First-principles data

We ran hybrid DFT (HSE06) on YLuSbTe in C2/m and found that its atomic volume is 28.6 A^3/atom.
We ran PET-MAD-S 1.6 (machine-learned potential) on HfTaGaC (hafnium tantalum gallium carbide) in P$\bar{3}$m1 (+1% biaxial strain in the (11-20) plane, other dimensions held) and found that its energy difference ΔE with respect to the unstrained lattice is 3.545 meV atom⁻¹ and its average in-plane stress (tensile positive) is 3.771 GPa.
We ran BLYP on Ru$_3$PtAl$_4$ intermetallic in Pmmm (remark: doubtful: it includes the strain energy of another functional's geometry) and found that its formation energy from the elements is -0.78 eV per atom.
We ran DFT (PBEsol) on SrCa$_2$O$_3$ (strontium calcium oxide) in P$\bar{3}$m1 (at 12 GPa) and found that its computed E$_{gap}$ is 3.18 eV.
When SrPbN2 in I-42d is calculated with DFT (PBEsol), the CBM effective mass is 0.17 m_e.
We ran DFT (r2SCAN) on PdNi$_2$InSb (palladium nickel indium antimonide) in P3m1 (remark: without LO-TO splitting) and found that its top zone-centre optical mode is 270 1/cm.
We ran DFT (LDA) on Fe$_3$Ti$_2$Si (iron titanium silicide) in P$\bar{3}$m1 and found that its directional harmonic mean hole mass ⟨1/m$_h$*⟩⁻¹ is 0.350 m_e, its Hill shear modulus is 144.1 GPa, its Young's modulus (Voigt–Reuss–Hill average) is 363.5 GPa, its highest Γ-point phonon frequency of the simulation cell is 349.4 1/cm, its Voigt-Reuss-Hill Poisson ratio ν$_{VRH}$ is 0.262 and its polycrystalline longitudinal sound velocity is 7.899 km/s.
We ran DFT (r2SCAN) on Mo$_4$B$_2$SnGe in P$\bar{6}$m2 and found that its N(E) within ~0.2 eV of E$_F$ is 0.466 states/eV per atom.
We ran DFT (r2SCAN) on Ta$_2$HfW$_3$ intermetallic in Cmmm and found that its mass per unit volume is 17.52 g cm⁻³, its mean NN distance is 2.770 Å, its lattice parameter along the a axis is 3.250 Å, its b-axis lattice constant is 4.665 Å, its c-axis lattice parameter is 13.65 Å and its average of the 8 shortest interatomic distances from the Hf site is 2.857 Å.
We ran BLYP on Ir$_2$ZnAl intermetallic in P4/mmm and found that its lowest zone-center optical phonon frequency (negative if imaginary) is 86.80 1/cm.
When HgTl$_2$Cl$_2$ (mercury thallium chloride) in I4/mmm is calculated with DFT (r2SCAN), the lattice parameter along the a axis is 5.235 Å, the c-axis lattice parameter is 13.24 Å, the mass per unit volume is 6.224 g cm⁻³, the mean NN distance is 3.226 Å and the average distance d$_{avg}$ from Cl to the 4 nearest atoms is 2.998 Å.
When Ta$_2$Si (tantalum silicide) in I4/mcm (+2.4% biaxial strain in the (110) plane) is calculated with optB88-vdW, the lowest zone-center optical phonon frequency (negative if imaginary) is 79.51 1/cm.
We ran CAM-B3LYP on Cs$_2$AuH$_5$ (cesium gold hydride) in I4mm and found that its computed lowest direct band-gap energy E$_{dir}$ is 5.047 eV.
We ran DFT (r2SCAN) on zinc-blende Si$_{0.5}$Ge$_{0.5}$ (+3.6% uniaxial strain along [001], other dimensions held) and found that its lowest zone-center optical phonon frequency (negative if imaginary) is 399.6 1/cm.
We ran DFT (r2SCAN) on HfNb$_3$O$_6$ (hafnium niobium oxide) in R$\bar{3}$ and found that its atomic volume is 14.0 A^3/atom.
When Cs$_3$F$_2$I in P$\bar{3}$m1 is calculated with DFT (LDA) (remark: doubtful: it includes the strain energy of another functional's geometry), the formation energy from the elements is -2.43 eV per atom.
When La$_3$Fe$_6$SiGe$_2$ in C2/m is calculated with PET-OMat-S (machine-learned potential), the polycrystalline transverse sound velocity is 2.324 km/s and the θ$_D$ from elastic constants is 290.5 K.
We ran hybrid DFT (HSE06) on BiCuO4 in Cmmm (+1% biaxial strain in the (001) plane) and found that its N(E) within ~0.2 eV of E$_F$ is 0.224 states/eV per atom, its energy difference ΔE with respect to the unstrained lattice is 1.893 meV atom⁻¹ and its average in-plane stress (tensile positive) is 2.589 GPa.
We ran MS0 on CdTiTeO$_6$ in P312 and found that its CBM effective mass is 0.44 m_e.
We ran DFT (PBEsol) on LaGa$_4$ intermetallic in I4/mmm and found that its bulk modulus is 74 GPa.
When NaCdSb (sodium cadmium antimonide) in P6$_3$/mmc is calculated with hybrid DFT (HSE06), the computed lowest direct band-gap energy E$_{dir}$ is 0.743 eV.
We ran PET-OMat-S (machine-learned potential) on Ir$_2$Si$_3$ (iridium silicide) in P6$_3$/mmc and found that its atomic volume is 15.5 A^3/atom.
We ran LC-ωPBE on Ba$_2$LaNbO$_6$ (barium lanthanum niobium oxide) in C2/m (+2% uniaxial strain along [100]) and found that its computed E$_{gap}$ is 10.09 eV.
We ran mTASK on ordered Zr$_{0.75}$Hf$_{0.25}$O$_2$ in I$\bar{4}$2m and found that its computed E$_{gap}$ is 5.61 eV.